First-principles data

| Compound | Case | Method | WBI of the Ag-Cl bond | WBI_min(Ag–OH2) | Highest Wiberg bond index (WBI) between Ag and a coordinated water molecule |
|---|---|---|---|---|---|
| [AgCl(H2O)2](aq) | distorted T-shaped, singlet | ωB97M-V/SMD//B3LYP-D4 with no outer waters | 0.36 | 0.05 | 0.14 |